DFT results

DFT (PBEsol) gives ordered Na0.75Li1.25O in P-43m, #215 (remark: doubtful: the cell and its end members may not have kept one structure) an enthalpy of mixing ΔH_mix from the Fm-3m end members Li2O and Na2O of 127.0 meV atom⁻¹.